{"formula": "atomic boron incorporated interstitially just below the (100)-oriented Ir surface", "case": "1.7 B atoms/nm², most stable site up to 2.15 Å deep", "xc": "rev-vdW-DF2", "remark": "the real surface reconstructs, unlike this one; a host atom moved far off its site", "B height above the topmost atoms of the clean surface [Å]": -0.66, "shortest d(B–Ir) [Å]": 1.97, "Bader net atomic charge Q(B) [e]": 0.54}